Compound, Symmetry, System, Method, Remark, Electronic density of states near the Fermi level (within about 0.2 eV) [states/eV per atom], Strain energy [meV per atom], Uniaxial stress σ (positive in tension) [GPa]
Ba3SrAu2O, C2/m, "uniaxial [010] strain of +1%, laterally clamped", PBEsol, doubtful: it relaxed to a cell whose proportions differ from the given one's by over 8%, 0.744, 0.279, 0.487